Calculated properties

WC gives CaMoO₃ (No. 140) an average DOS within approximately ±0.4 eV of the Fermi level of 0.463 states/eV per atom.

r2SCAN-L gives CuVO₃ (No. 204) ((111) biaxial strain, ε = +1.6%) an average DOS within approximately ±0.4 eV of the Fermi level of 0.565 states/eV per atom.